formula & case & theory & remark & shortest Sn-Pt bond length between adsorbate and surface [Å] \\
\hline
Sn(NMe2)4 adsorbed on bare Pt(111) & molecular adsorption, coverage 0.94 nm⁻² & rev-vdW-DF2 & partly dissociated, with a bond stretched by over 18% & 2.75 \\